When the aqueous SiF3-OSiH3 + F⁻ reaction (Si–O cleavage, SiO2 cluster model) (no further explicit waters, etchant at 1 mol/L, associative path) is calculated with r2SCAN-D4/SMD//B3LYP-D4 (remark: this method missed its lab check; rough, as its top isn't a saddle; with so few waters the barrier may be far off), the free energy of activation ΔG_act (25 °C, max. rise from reactants or any prior minimum) is 142.6 kJ/mol and the log10(k_Eyring/s⁻¹) per bond at 25 °C with 1 mol/L etchant is -12.2.

We ran RPBE//rev-vdW-DF2 on Zr(CH2)(CH3) adsorbed on Al-terminated D023-ZrAl3(110) (remark: the same calculation in rev-vdW-DF2 missed its lab check) and found that its formation energy referenced to solid Zr and gas-phase CH4 and H2 is 1.22 eV.